DFT results

Calculations on Pb3 S2 Se2 Zn1 (R3m) with SevenNet-0 (machine-learned potential) (remark: without LO-TO splitting) yield a highest Γ-point phonon frequency of 224 cm-1.
With r²SCAN+rVV10, we obtain for ordered Ga₀.₅Al₀.₅Sb (I-42d) a ΔEf of -0.22 eV per atom.
With DFT-LDA, we obtain for Ga1 S1 Sb1 Se2 (P3m1) (remark: without LO-TO splitting) a highest Γ-point phonon frequency of 239 cm-1.
With HSE06 hybrid DFT, we obtain for ordered AlP₀.₇₅As₀.₂₅ (R3m) (ε_biax = -1% in the (0001) plane) a calculated Eg of 1.92 eV.
With r²SCAN+D3(BJ), we obtain for La2IBr5 (Cm) an average nearest-neighbor distance around I (CN = 2) of 3.274 angstrom and an average nearest-neighbor distance around Br (CN = 2) of 3.039 angstrom.
With HISS, we obtain for Cl6 Cs1 La1 Na2 (R3) (same cell size and shape as CsNa₂YCl₆) a calculated Eg of 7.21 eV.
With r²SCAN+D4, we obtain for cadmium gallate (CdGa₂O₄) (Imma) a directionally averaged hole effective mass (harmonic mean) of 1.218 m0.
Calculations on Al5 N1 P4 (I-4) with DFT (PBEsol) yield a wavenumber of the lowest-lying optical phonon at the Brillouin zone centre (negative if imaginary) of 159.2 cm-1, an average high-frequency dielectric constant of 8.482, an average κL at 300 K of 44.02 W/(m K), a κL (⊥ c, 300 K) of 44.90 W/(m K), a κL,c(300 K) of 42.25 W/(m K) and an orientation-averaged phonon thermal conductivity at 300 K for isotopically pure material of 44.02 W/(m K).
Calculations on Ag2 Pd2 Sb1 Sn1 (P4mm) with MACE-MPA-0 (machine-learned potential) yield a single-crystal elastic constant C11 of 92.54 GPa, a single-crystal elastic constant C12 of 92.80 GPa, a single-crystal elastic constant C13 of 67.68 GPa, a single-crystal elastic constant C33 of 87.73 GPa and a single-crystal elastic constant C44 of 13.88 GPa.
With r²SCAN+D4, we obtain for In5Ga2P7 (R3m) a mean atomic volume of 23.9 Å3/atom.
Calculations on ordered Sn₀.₅Si₀.₅O₂ (Pnc2) with DFT (PBEsol) yield a ΔEf of -2.13 eV per atom.
Calculations on Al1 Ru4 Ti3 (R-3m) with HSE06 hybrid DFT yield a DOS near EF (about ±0.2 eV) of 0.427 states/eV per atom.